{"formula": "rock-salt PbSe", "case": "Pb-site As, at the chemical-potential limit giving the lowest formation energy, Δμ(As) = 0 eV, Δμ(Pb) = -1.1 eV (elemental references)", "xc": "r²SCAN+rVV10 with HSE06 band edges", "remark": "not checked against measurements", "defect formation energy ΔH_D,q (q = +1, E_F = E_V) [eV]": 0.35, "defect formation energy ΔH_D,q (q = -1, E_F = E_V) [eV]": 2.10, "defect formation energy at mid-gap [eV]": 0.71}
{"formula": "Cd-substituted GaP (F-43m, 3.12% Cd occupancy on the Ga site, 7.7×10²⁰ cm⁻³)", "case": "periodic neutral impurities, r2SCAN lattice of the undoped host, spin-orbit coupling neglected", "xc": "LAK on r²SCAN geometries", "remark": "not checked against measurements", "Fermi velocity relative to that of the undoped band, corrected for supercell zone folding": 0.95, "unfolded spectral weight at the Fermi wave vector k_F [%]": 80, "Cd contribution to the band at the Fermi level [%]": 5.1, "wavefunction weight of the undoped band on the replaced atom at k_F [%]": 0.8}
{"formula": "zinc-blende SiC", "case": "Si-site Zn, 3C polytype, charge +1, spin 3/2, about Td symmetry, nucleus: Si with 4 C at 1.87 to 1.89 Å, 1.87 Å from the atom with the most spin, mean of 12 alike", "xc": "HSE06", "remark": "the isotropic part lacks core polarization", "²⁹Si a_iso [MHz]": 7.80, "anisotropic part b of the silicon-29 hyperfine interaction (where A∥ = a + 2b) [MHz]": -0.53}
{"formula": "alpha-cristobalite SiO2 (101) surface bearing 4.9 F per square nanometre", "case": "ligand transfer F* + B(OCH3)3 → OCH3* + BF(OCH3)2, which hands OCH3 to a top Si atom (originally bonded to 3 O and 1 F), simulation cell with a 1.63 nm² cross-section parallel to the surface", "xc": "ωB97M-V//r²SCAN+rVV10", "remark": "r2SCAN+rVV10 missed its lab check on barriers", "activation energy E_a, referenced to the adsorbed state [eV]": 0.75, "TS energy relative to separated reactants [eV]": 0.33, "activation energy of the reverse reaction, measured from the adsorbed products [eV]": 0.69, "max_(i<j) (E_j − E_i) along the reaction path, including desorption [eV]": 0.75}
{"formula": "m-ZrO2", "case": "O-site C adjacent to Zr-site Nb, charge 0, spin 1/2, on the O site with 4 Zr at a mean 2.21 Å, about C1 symmetry, nucleus: Nb with 6 O at 1.94 to 2.33 Å and 1 C at 2.01 Å, part of the defect, 2.01 Å from the atom with the most spin", "xc": "PBEsol on HSE06 geometries", "remark": "this charge is never the stable one", "spin density integrated over the atom's Voronoi cell [electrons]": -0.002}
{"formula": "cluster of 4 Mg atoms on adsorbate-free Ge(100) in the p(2×2) buckled-dimer reconstruction", "case": "most stable configuration found, no reaction with the surface", "xc": "PBEsol", "remark": "the same calculation in r2SCAN+rVV10 missed its lab check; an atom lies within the surface; the flat form isn't level", "cluster binding energy per atom vs. separated adatoms on the surface (positive = bound) [eV]": 0.10, "E_f/atom, referenced to the bulk metal [eV]": -0.17, "average energy per atom needed to remove all atoms of the cluster from the surface to vacuum as free atoms [eV]": 1.89, "fragmentation energy into adsorbed clusters of 2 and 2 atoms [eV]": 0.36}
{"formula": "alpha-GaN", "case": "Ga-site Mn adjacent to N-site O, charge +1, spin 2, about Cs symmetry, nucleus: Mn with 3 N at 1.93 to 1.94 Å and 1 O at 2.15 Å, part of the defect and with the most spin", "xc": "r²SCAN on HSE06 geometries", "remark": "transition-metal guests' couplings missed their lab check; the orbital term is left out, and may be large", "A_iso(⁵⁵Mn) [MHz]": -39.4, "axial hyperfine constant b(⁵⁵Mn) (A∥ = A_iso + 2b) [MHz]": 20.9}
{"formula": "reaction Ni(cyclo[C(CHCH3)CHCHCHCH])* → Ni* + cyclo[C(CHCH3)CHCHCHCH]* on Ni-terminated δ-Ni2Si(100) (axes b < a < c) precovered with 15.3 Si per nm²", "case": "1.05 nm² of surface per periodic cell", "xc": "rev-vdW-DF2", "remark": "this method missed its lab check on clean surfaces' barriers; the saddle has no imaginary mode on a rigid slab; DFT didn't follow the whole path; the saddle is mainly another motion than the bond's breaking; it binds differently on the clean surface", "change in transition-state energy from the clean surface, with both energies relative to the gas [eV]": 0.54}
{"formula": "threefold As with two Ga and one As neighbour, carrying a dangling bond, near the interface of Al2O3 on As-terminated GaAs(001)", "case": "1.6 Å into the GaAs from interface 2, the lower As-terminated (001) face of GaAs against Al2O3, total charge 0, reaction: As• + NH3 → As-NH2 + H", "xc": "LC-ωPBE + transition-state theory with a kT/h prefactor", "remark": "one path at one site in one model; the released atom ends up bonded, not free; an end point may not be fully relaxed; more than one step, with one saddle converged; not checked against measurements", "zero-point-corrected log10 of the reverse reaction rate in s⁻¹ at 125 °C": -3.0, "zero-point-corrected log10 of the reverse reaction rate in s⁻¹ at 400 °C": 3.7}
{"formula": "gallium antimonide GaSb", "sg": "F-43m, cubic", "case": "(111) biaxial tension, equal in-plane strains, zero out-of-plane normal stress", "xc": "r2SCAN", "strain energy at 24% biaxial strain [meV/atom]": 669.7, "strain energy at 26% biaxial strain [meV/atom]": 744.2}
{"formula": "hexagonal La2O3", "case": "La-site Mn, charge 0, spin 2, about C1 symmetry, nucleus: O with 3 La at 2.28 to 2.34 Å, 3.15 Å from the atom with the most spin", "xc": "r²SCAN on HSE06 geometries", "remark": "in a test radical the isotropic part was over 25% off the all-electron value", "isotropic ¹⁷O HFCC [MHz]": -2.08, "¹⁷O dipolar hyperfine coupling T (A∥ = a_iso + 2T) [MHz]": -0.86}
{"formula": "Si/Ti-terminated Ti5Si3(0001) with adsorbed CH3CH(CH3)OH", "xc": "optB88-vdW//rev-vdW-DF2", "remark": "the same calculation in rev-vdW-DF2 missed its lab check on binding energies; the program warned about an electronic state", "Gibbs adsorption energy within the harmonic approximation at 200 °C and 10 Pa [eV]": -0.02, "Gibbs adsorption energy within the harmonic approximation at 300 °C and 10 Pa [eV]": 0.22, "Gibbs adsorption energy within the harmonic approximation at 400 °C and 10 Pa [eV]": 0.46}
{"formula": "gaseous Rh(OOH)Cl2", "xc": "ωB97M-V//ωB97X-D3(BJ)", "remark": "a ground state's spin is unsure", "spin-state energy of the triplet with respect to the singlet [kJ mol⁻¹]": 19.8}
{"formula": "reaction Ir(PF3)* → Ir* + PF3* on Si-terminated IrSi(011) (axes b < a < c) precovered with 10.2 P per nm²", "case": "1.57 nm² of surface per periodic cell", "xc": "r²SCAN+rVV10//rev-vdW-DF2", "remark": "the same calculation in rev-vdW-DF2 missed its lab check on clean surfaces' barriers; the surface itself rearranges; the layer rearranges into a higher form than its reference, and a lower one may exist; an adsorbed state may be short-lived", "reverse activation barrier from the separately adsorbed products [eV]": 0.55}
{"formula": "an intermediate of the gas-phase ligand exchange Ir(EtCp)(CO)2 + AlH3 → IrH(CO)2 + AlH2(EtCp)", "case": "singlet, with both the old and the new bonds", "xc": "PBE0-D3(BJ)//ωB97X-D3(BJ)", "remark": "not checked against measurements", "ΔH(298 K) relative to separated reactants [kJ mol⁻¹]": -69.9}
{"formula": "metathesis reaction TaH(CH3)3Cl + SiH4 → TaH2(CH3)3 + SiH3Cl in the gas phase", "xc": "CCSD(T)//ωB97X-D3(BJ)", "remark": "not checked against measurements", "heat of reaction ΔH at 298 K [kJ mol⁻¹]": 99.0}